Simulation summary

HfSiO4 [I41/amd], Si on Hf's site next to Si on Hf's site, charge -1, spin 1/2, about C1 symmetry | r2SCAN on HSE06 geometries (remark: this charge is never the stable one) | net spin on all the Hf atoms 0.00 electrons | net spin on all the O atoms 0.37 electrons | net spin on all the Si atoms 0.63 electrons
ferroelectric orthorhombic hafnium oxide, Ti–Sc complex (Ti_{Hf}–Sc_{Hf}), charge state 0, total spin 1/2, approximate point group C1 | HSE06 (remark: a lower, rearranged state exists; the electron may be partly the host's own) | net spin on all the Hf atoms -0.01 electrons | net spin on all the O atoms 1.05 electrons | net spin on all the Sc atoms -0.01 electrons | net spin on all the Ti atoms -0.03 electrons
ordered Hf0.5Zr0.5O2 [Pc], Ta–Sc complex (Ta_{Hf}–Sc_{Hf}), polar orthorhombic phase, alternating Hf/Zr (001) layers, charge state +1, S = 1/2, approximately C1 symmetry | HSE06 | net spin on all the Hf atoms -0.01 electrons | net spin on all the O atoms 1.04 electrons | net spin on all the Sc atoms -0.01 electrons | net spin on all the Ta atoms 0.00 electrons | net spin on all the Zr atoms -0.02 electrons